First-principles data

## Sc3FeRh2 (space group P4/mmm)
HSE results
remark: doubtful
energy of formation: -0.8 eV per atom

## NbFeCoSi (space group F-43m)
HSE results
energy of formation: -0.3 eV per atom

## CaAu4P2 (space group R-3m)
rMS-RPBEl results
remark: doubtful: it includes the strain energy of another functional's geometry
energy of formation: -0.2 eV per atom

## RhPt2 (space group P-3m1)
PET-OMAD-S (machine-learned potential) results
energy of formation: 0.0 eV per atom

## PbCdZn6Se8 (space group P-42m)
r²SCAN results
energy of formation: -0.7 eV per atom

## MgBi2S6 (space group C2/m)
MACE-MPA-0 (machine-learned potential) results
energy of formation: -0.4 eV per atom

## Ge7S2Se2Te3 (space group C2/m)
HSE results
energy of formation: -0.1 eV per atom

## ScW2B6 (space group P6/mmm)
PET-OMat-S (machine-learned potential) results
energy of formation: -0.5 eV per atom